Ir in Fm-3m, Ir vacancy at the top of the slip by 1/6[11-2] on (111)
functional: DFT-r2SCAN
V_rel (far from the fault): -5.3 Å³

AlN(10-10) surface terminated by one NH2 per top-layer Al and one H per top-layer N, reaction N-AlMe(OiPr)* + NH3 + NH3 → N-Al(NH2)(OiPr)* + CH4 + NH3 (co-reactant's ligand exchange; following N-H* + AlMe2(OiPr) → N-AlMe(OiPr)* + CH4; the grafted Al is bonded to one N and one NH2 of the surface), A = 0.93 nm² per surface cell
functional: r²SCAN+rVV10
new Al-N bond length in the product: 1.80 Å

bare Cu(111) surface, reaction [C6H6N]* + HfCp2Cl2 → Cl* + [C6H6N]Hf(C5H5)2Cl (HfCp2Cl2 = dichlorobis(cyclopentadienyl)hafnium) at a full inhibitor layer of aniline (bound by aniline → C6H6N* + ½ H2; 5.4 per nm²), at a gas pressure of 10 Pa, in a 1.48 nm² simulation cell
functional: transition-state theory on r²SCAN+rVV10
remark: not checked against measurements; a higher saddle may lie on the way; a surface atom is drawn up, over an unknown barrier; an inhibitor lifts off the surface, over an unknown barrier; an unconfirmed saddle; with estimated vibrations
log10(net TOF / s⁻¹) at 150 °C, without competing reactions: -24.0
log10(net TOF / s⁻¹) at 250 °C, without competing reactions: -19.7
log10(net TOF / s⁻¹) at 350 °C, without competing reactions: -16.7

amorphous InGaZnO4 with a low mass density of 4.75 g cm⁻³, O atom (bonded to 2 In and 1 Zn at 1.87 to 2.10 Å), defect-free quenched configuration #7
functional: DFT-r2SCAN
remark: such values missed their lab check; a learned potential made the glass
¹⁷O quadrupolar coupling constant C_Q: 4.69 MHz
asymmetry parameter of the nuclear quadrupole interaction: 0.83